First-principles data

Formula  Space group  System  Functional  Average deinsertion voltage V_av (100% of Na removed) [V]
V4NaO8  P4_1  element: Na  r2SCAN+U  2.83